Formula & Space group & Theory & Second-order elastic constant C$_{33}$ [GPa] & Second-order elastic constant C$_{44}$ [GPa] & Poisson's ratio (Voigt–Reuss–Hill average) & Longitudinal sound speed in the polycrystalline material [km/s] & Polycrystalline transverse sound velocity [km/s] & Debye temperature from elastic wave velocities [K] \\
\hline
trigonal Nb$_{10}$Pb$_{7}$ & P$\bar{3}$1m & r²SCAN & 134.9 & 51.73 & 0.324 & 3.941 & 2.011 & 242.3 \\